Simulation summary

We ran rev-vdW-DF2//r2SCAN+rVV10 on pyrrole adsorbed on bare Si(100), with buckled dimers (p(2×2)) (molecular adsorption, coverage 0.85 nm⁻²) (remark: the same calculation in r2SCAN+rVV10 missed its lab check) and found that its E_slab+ads − E_slab − E_ads,free is -1.56 eV.